Computed values

Formula & Symmetry & Case & Functional & Result \\
\hline
Cs$_{16}$Cu$_{16}$Se$_{15}$Te & Fmm2 & - & HSEsol & formation energy -0.8 eV/atom \\
AgNiY (001) & Pmma & NSP calculation & r2SCAN & surface energy 0.8 J/m2 \\
Mg$_{3}$MoN$_{4}$ & Pmn2$_{1}$ & - & HSE06 & complexity factor of the electrons in HSE06 1.8; electron mass in HSE06, in the lightest direction 2.27 mₑ; electron mass in HSE06, in the heaviest direction 10.5 mₑ; least vertical distance from the electrons' band to the next, near its edge, in HSE06 0.01 eV; assured complexity factor of the electrons in HSE06 1.1; assured density-of-states mass of the electrons in HSE06 2.81 mₑ \\
HfN$_{4}$Zr$_{5}$ & C2/m & temperature: 1000, phases: crystal & r2SCAN & volume of the crystal at 1000 K, by ab initio dynamics 14.80 Å³ per atom \\
AgAlMg$_{2}$Se$_{4}$ & I-42m & - & r2SCAN & volume 25 Å³/atom \\
Pb2TiO4 & Pnma & - & r2SCAN & magnetic moment 0.0 μB/atom \\
Bi$_{4}$InTe$_{7}$ (0001) & P-3m1 & - & r2SCAN+rVV10 & surface energy 0.2 J/m2 \\
GaMg$_{2}$N$_{4}$Sb (010) & Pmn2$_{1}$ & - & r2SCAN+rVV10 & ionization potential 5.0 eV \\